Q: What does GGA-PBEsol give for the (11-20) surface of CaSnTeO6 (space group P312) (5.3 Å film)?
A: The IP is 7.04 eV.

Task: estimate the HSE result for the SrAgP(11-20) surface (space group P63/mmc, no. 194) (film thickness 8.7 Å).
Answer: IP 3.78 eV

Q: What does GGA-PBEsol give for the KCuCl2(10-10) surface (space group R-3m, no. 166) (film thickness 9.8 Å)?
A: The IP is 4.23 eV.

Task: estimate the r²SCAN result for the CsGaP(100) surface (space group Immm, no. 71) (film thickness 7.7 Å).
Answer: IP 3.72 eV

Task: estimate the r²SCAN result for the Mg2CdZnS4(010) surface (space group Cm, no. 8) (film thickness 4.0 Å).
Answer: IP 6.73 eV

Task: estimate the TASK result for the (010) surface of GaAlAsSb (space group Pmm2) (18.8 Å film).
Answer: IP 4.89 eV

Q: What does HISS give for the NiMoO4(110) surface (space group Cmcm, no. 63) (film thickness 4.7 Å)?
A: The IP is 9.23 eV.

Q: What does AM05 give for the MgCuAs(11-20) surface (space group P3m1, no. 156) (film thickness 6.2 Å)?
A: The IP is 4.21 eV.